DFT results

Within DFT (r2SCAN), Ti$_2$MnRu [P4/mmm] is found to have a net moment of 0.17 μB/atom.

Within DFT (r2SCAN), KPb$_2$OsO$_6$ [P2$_1$/c] is found to have a net moment of 0.10 μB/atom.

Within DFT (r2SCAN), SrCuPuO$_5$ [C2/c] is found to have a net moment of 0.12 μB/atom.

Cu$_2$ZnO$_3$ [Pmmn] was studied in DFT (r2SCAN), where its net moment equals 0.00 μB/atom.

Within DFT (r2SCAN), Sc$_4$CoNi$_2$Au [R$\bar{3}$m] is found to have a net moment of 0.00 μB/atom.

RbNa4Ag3F12 [Im-3] was studied in DFT (r2SCAN), where its net moment equals 0.10 μB/atom.

Within DFT (r2SCAN), La$_2$YSi$_2$ [P4/mbm] is found to have a net moment of 0.12 μB/atom.

CaLa$_2$RhO$_6$ [P2$_1$/c] was studied in DFT (r2SCAN), where its net moment equals 0.10 μB/atom.

Within DFT (r2SCAN), Ba$_4$Au$_2$Zn [Cm] is found to have a net moment of 0.02 μB/atom.

AgIr2O6 [P-31m] was studied in DFT (r2SCAN), where its net moment equals 0.00 μB/atom.

La$_{21}$Cr$_8$C$_{12}$Sb$_7$ [Fm$\bar{3}$m] was studied in DFT (r2SCAN), where its net moment equals 0.03 μB/atom.

Cr$_3$VTe$_8$ [P$\bar{1}$] was studied in r2SCAN+rVV10, where its net moment equals 0.73 μB/atom.